DFT results

Within PBEsol, InN6Sc4Y [Pm] is found to have a v_t (polycrystal) of 4.995 km/s and a Debye temperature (elastic) of 720.3 K.

half-Heusler BiCoZr was studied in PBE, where its effective mass of electrons equals 1.67 mₑ.